Computed values

Crystal & Case & Method & Remark & Cu 2p3/2 BE (vs. E$_F$, one-point calibration to experiment) [eV] & Cu 2p3/2 core-level shift with respect to the substrate line [eV] \\
\hline
bare Cu(111) & surface Cu atom (bonded to 9 Cu, and to O of the adsorbate; 0.1 Å above the adsorbate-free surface's top heavy atom; one of 7 alike) beside the adsorbed product of the step RuO4 → RuO3* + O*, coverage 1.14 per nm² & PBEsol ΔSCF on r2SCAN+rVV10 geometries & its lab check passed, but had no case like this; the product may have lower forms & 932.50 & -0.31 \\